Q: What does r2SCAN+rVV10 give for intermetallic Rh2AgZn3 (Cmmm)?
A: The elongation of the equilibrium shape is 1.01, the flatness of the equilibrium shape is 1.06, the mean surface energy of the equilibrium shape is 1.953 J/m², the formation energy of a 5 nm particle is -0.164 eV per atom and the sphericity of the equilibrium shape is 0.96.

Task: estimate the DFT-r2SCAN result for Hf2TaC2 (C2/c).
Answer: elongation of the equilibrium shape 1.05, flatness of the equilibrium shape 1.01, share of the equilibrium shape on its main form of face 60.7 %, mean surface energy of the equilibrium shape 2.18 J/m², formation energy of a 5 nm particle -0.547 eV per atom and sphericity of the equilibrium shape 0.84

Task: estimate the DFT-r2SCAN result for D019 Ti3Ga.
Answer: elongation of the equilibrium shape 1.04, flatness of the equilibrium shape 1, share of the equilibrium shape on its main form of face 51 %, mean surface energy of the equilibrium shape 2.09 J/m², formation energy of a 5 nm particle -0.083 eV per atom and sphericity of the equilibrium shape 0.96

Q: What does DFT-r2SCAN give for vanadium carbide (V4C3) (Cmmm)?
A: The elongation of the equilibrium shape is 1.21, the flatness of the equilibrium shape is 1.025, the share of the equilibrium shape on its main form of face is 69 %, the mean surface energy of the equilibrium shape is 1.96 J/m², the formation energy of a 5 nm particle is -0.401 eV per atom and the sphericity of the equilibrium shape is 0.81.

Q: What does DFT-r2SCAN give for Cu2GeSe4 (I-42m)?
A: The elongation of the equilibrium shape is 1.33, the flatness of the equilibrium shape is 1, the share of the equilibrium shape on its main form of face is 59 %, the mean surface energy of the equilibrium shape is 0.34 J/m², the formation energy of a 5 nm particle is -0.152 eV per atom and the sphericity of the equilibrium shape is 0.90.

Q: What does r2SCAN+rVV10 give for Er2CoGe6 (Amm2)?
A: The elongation of the equilibrium shape is 1.05, the flatness of the equilibrium shape is 1.03, the share of the equilibrium shape on its main form of face is 26 %, the mean surface energy of the equilibrium shape is 1.36 J/m², the formation energy of a 5 nm particle is -0.296 eV per atom and the sphericity of the equilibrium shape is 0.96.

Q: What does DFT-r2SCAN give for intermetallic Co8Ni (I4/mmm)?
A: The elongation of the equilibrium shape is 1.007, the flatness of the equilibrium shape is 1, the mean surface energy of the equilibrium shape is 2.41 J/m², the formation energy of a 5 nm particle is 0.216 eV per atom and the sphericity of the equilibrium shape is 0.94.

Task: estimate the DFT-r2SCAN result for AlTaO4 (Pbcn).
Answer: elongation of the equilibrium shape 1.07, flatness of the equilibrium shape 1.02, share of the equilibrium shape on its main form of face 28 %, mean surface energy of the equilibrium shape 1.434 J/m², formation energy of a 5 nm particle -3.093 eV per atom and sphericity of the equilibrium shape 0.93

Task: estimate the DFT-r2SCAN result for intermetallic LaRhPt2 (R-3m).
Answer: elongation of the equilibrium shape 1, flatness of the equilibrium shape 1.03, share of the equilibrium shape on its main form of face 19 %, mean surface energy of the equilibrium shape 1.555 J/m², formation energy of a 5 nm particle -0.665 eV per atom and sphericity of the equilibrium shape 0.98

Task: estimate the DFT-r2SCAN result for intermetallic Sc3Co2In4 (P-6).
Answer: elongation of the equilibrium shape 1.02, flatness of the equilibrium shape 1, share of the equilibrium shape on its main form of face 57 %, mean surface energy of the equilibrium shape 1.23 J/m², formation energy of a 5 nm particle -0.210 eV per atom and sphericity of the equilibrium shape 0.95

Q: What does DFT-r2SCAN give for Fe2GaSi (P4/mmm)?
A: The elongation of the equilibrium shape is 1, the flatness of the equilibrium shape is 1.11, the mean surface energy of the equilibrium shape is 1.245 J/m², the formation energy of a 5 nm particle is 0.052 eV per atom and the sphericity of the equilibrium shape is 0.92.

Q: What does r2SCAN+rVV10 give for intermetallic SrHg2In2 (I4/mmm)?
A: The elongation of the equilibrium shape is 1.16, the flatness of the equilibrium shape is 1, the mean surface energy of the equilibrium shape is 0.73 J/m², the formation energy of a 5 nm particle is -0.280 eV per atom and the sphericity of the equilibrium shape is 0.93.

Q: What does DFT-r2SCAN give for ordered Ta0.5Nb0.5 (Cmmm)?
A: The elongation of the equilibrium shape is 1.01, the flatness of the equilibrium shape is 1.004, the mean surface energy of the equilibrium shape is 2.47 J/m², the formation energy of a 5 nm particle is 0.350 eV per atom and the sphericity of the equilibrium shape is 0.96.

Q: What does DFT-r2SCAN give for ordered Hf0.125Zr0.875 (Immm)?
A: The elongation of the equilibrium shape is 1, the flatness of the equilibrium shape is 1.054, the share of the equilibrium shape on its main form of face is 21 %, the mean surface energy of the equilibrium shape is 1.79 J/m², the formation energy of a 5 nm particle is 0.349 eV per atom and the sphericity of the equilibrium shape is 0.96.

Task: estimate the DFT-r2SCAN result for telluropalladinite (Pd9Te4) (remark: with most of the surface rearranged).
Answer: elongation of the equilibrium shape 1.02, flatness of the equilibrium shape 1.085, share of the equilibrium shape on its main form of face 23 %, mean surface energy of the equilibrium shape 0.77 J/m², formation energy of a 5 nm particle -0.206 eV per atom and sphericity of the equilibrium shape 0.95

Q: What does DFT-r2SCAN give for Zr4NbC5 (I4/mmm)?
A: The elongation of the equilibrium shape is 1.06, the flatness of the equilibrium shape is 1, the share of the equilibrium shape on its main form of face is 68 %, the mean surface energy of the equilibrium shape is 1.60 J/m², the formation energy of a 5 nm particle is -0.740 eV per atom and the sphericity of the equilibrium shape is 0.81.

Q: What does DFT-r2SCAN give for titanium niobium oxide (TiNb3O6) (R-3)?
A: The elongation of the equilibrium shape is 1.48, the flatness of the equilibrium shape is 1, the share of the equilibrium shape on its main form of face is 99 %, the mean surface energy of the equilibrium shape is 0.92 J/m² and the formation energy of a 5 nm particle is -2.687 eV per atom.

Q: What does r2SCAN+rVV10 give for lithium tin iodide (Li2SnI6) (P-31m)?
A: The elongation of the equilibrium shape is 1, the flatness of the equilibrium shape is 1.95, the share of the equilibrium shape on its main form of face is 33 %, the mean surface energy of the equilibrium shape is 0.16 J/m², the formation energy of a 5 nm particle is -0.777 eV per atom and the sphericity of the equilibrium shape is 0.87.

Q: What does r2SCAN+rVV10 give for NiAs-type ScTe (P63/mmc)?
A: The elongation of the equilibrium shape is 1.15, the flatness of the equilibrium shape is 1, the share of the equilibrium shape on its main form of face is 44 %, the mean surface energy of the equilibrium shape is 0.86 J/m², the formation energy of a 5 nm particle is -1.188 eV per atom and the sphericity of the equilibrium shape is 0.94.

Q: What does r2SCAN+rVV10 give for V3WSb4O20 (P2) (remark: with most of the surface rearranged)?
A: The elongation of the equilibrium shape is 1.19, the flatness of the equilibrium shape is 1.76, the share of the equilibrium shape on its main form of face is 35 %, the mean surface energy of the equilibrium shape is 0.557 J/m² and the formation energy of a 5 nm particle is -1.760 eV per atom.

Task: estimate the DFT-r2SCAN result for Zr3InN (Cmcm).
Answer: elongation of the equilibrium shape 1.02, flatness of the equilibrium shape 1.071, share of the equilibrium shape on its main form of face 27 %, mean surface energy of the equilibrium shape 1.78 J/m², formation energy of a 5 nm particle -0.799 eV per atom and sphericity of the equilibrium shape 0.95

Q: What does DFT-r2SCAN give for bismuth niobium sulfide (Bi2Nb3S6) (P63/mcm) (remark: with most of the surface rearranged)?
A: The elongation of the equilibrium shape is 1, the flatness of the equilibrium shape is 2.08, the mean surface energy of the equilibrium shape is 0.66 J/m² and the formation energy of a 5 nm particle is -0.923 eV per atom.

Task: estimate the DFT-r2SCAN result for TaMnB3 (Cmcm).
Answer: elongation of the equilibrium shape 1.02, flatness of the equilibrium shape 1.04, mean surface energy of the equilibrium shape 2.204 J/m², formation energy of a 5 nm particle -0.464 eV per atom and sphericity of the equilibrium shape 0.90

Task: estimate the DFT-r2SCAN result for ZrTi2Ga4 (I4/mmm).
Answer: elongation of the equilibrium shape 1, flatness of the equilibrium shape 1.22, share of the equilibrium shape on its main form of face 42 %, mean surface energy of the equilibrium shape 1.683 J/m², formation energy of a 5 nm particle -0.366 eV per atom and sphericity of the equilibrium shape 0.96